DFT results

* 2L WS$_2$ (3R, AbA/BcB), biaxially strained by -1%, stacking written from the bottom layer up, anion sites capitalized: HSE06 on r²SCAN+rVV10 geometries (remark: not checked against measurements) K-point splitting of the top two valence bands 50 meV, difference in mean electrostatic potential at the atomic sites (upper layer minus lower) -44.1 mV